First-principles data

compound, symmetry, case, functional, "average κ_L at 1000 K (BTE, r2SCAN) [W/(m K)]", lowest principal lattice thermal conductivity at 1000 K from the phonon Boltzmann equation with r2SCAN force constants [W/(m K)], "lattice thermal conductivity anisotropy ratio κ_max/κ_min at 1000 K (BTE, r2SCAN)", "mean relative phonon linewidth at 1000 K (BTE, r2SCAN) [%]", off-diagonal share of the lattice thermal conductivity at 1000 K from r2SCAN Boltzmann transport [%]
Be2SiO4 (beryllium silicate), "I-42d, No. 122", temperature: 1000, Boltzmann equation in r²SCAN, 18.67, 18.25, 1.03, 2.03, 7.93